Computed values

formula  symmetry  method  result
Ba2BiMnTe5  Cmc21, no. 36  r2SCAN+rVV10  μ_0M_s 0.15 T; spin polarization ratio at the Fermi level 100 %
CCo6Ge2  P4/mmm, no. 123  DFT-r2SCAN  mean imaginary part of the interband dielectric function from 800 to 2500 nm 32
C17H18FeO  P1  DFT-HSE06  computed minimum direct energy gap 3.39 eV; computed Eg (with SOC) 3.35 eV
GeN3Sr3  R-3, no. 148  r2SCAN + SOC  r2SCAN+SOC band gap 0.43 eV